{"compound": "ligand-exchange pathway from RuF5 + SiH2I2 to RuF4I + SiH2FI in the gas phase", "method": "ωB97M-V//ωB97X-D3(BJ)", "remark": "not checked against measurements", "H(products) − H(reactants) at 298 K [kJ mol⁻¹]": -169.8, "ΔG of reaction at 100 °C and 1 bar [kJ mol⁻¹]": -171.7, "ΔG of reaction at 200 °C and 1 bar [kJ mol⁻¹]": -172.3, "ΔG of reaction at 300 °C and 1 bar [kJ mol⁻¹]": -172.8, "ΔG of reaction at 400 °C and 1 bar [kJ mol⁻¹]": -173.3}
{"compound": "Ir(Me-amd)(CO)2(g) + CH3OH(g) → Ir(CH3O)(CO)2(g) + HMe-amd(g)", "system": "HMe-amd: N,N'-dimethylacetamidine, Me-amd: N,N'-dimethylacetamidinate", "method": "r²SCAN-D4//ωB97X-D3(BJ)", "remark": "the same calculation in ωB97M-V missed its lab check on transition metals' reaction enthalpies", "H(products) − H(reactants) at 298 K [kJ mol⁻¹]": 112.0}
{"compound": "the gas-phase protolysis WF6 + HBr → WBrF5 + HF", "method": "ωB97M-V//ωB97X-D3(BJ)", "remark": "this method missed its lab check on transition metals' reaction enthalpies", "H(products) − H(reactants) at 298 K [kJ mol⁻¹]": 51.2, "ΔG of reaction at 100 °C and 1 bar [kJ mol⁻¹]": 47.1, "ΔG of reaction at 200 °C and 1 bar [kJ mol⁻¹]": 46.1, "ΔG of reaction at 300 °C and 1 bar [kJ mol⁻¹]": 45.1, "ΔG of reaction at 400 °C and 1 bar [kJ mol⁻¹]": 44.0}
{"compound": "gas-phase CpH-elimination reaction Ir(cod)Cp + N2H4 → Ir(NH2NH)(cod) + CpH", "system": "cod: 1,5-cyclooctadiene", "method": "r²SCAN-D4//ωB97X-D3(BJ)", "remark": "the same calculation in ωB97M-V missed its lab check on transition metals' reaction enthalpies", "H(products) − H(reactants) at 298 K [kJ mol⁻¹]": 125.4}
{"compound": "homogeneous gas reaction HfCl4 + GeH3 → HfCl3 + GeH3Cl (abstraction route)", "method": "PBE0-D3(BJ)//ωB97X-D3(BJ)", "remark": "the same calculation in ωB97M-V missed its lab check on transition metals' reaction enthalpies; strong spin-orbit coupling is left out", "H(products) − H(reactants) at 298 K [kJ mol⁻¹]": 89.3}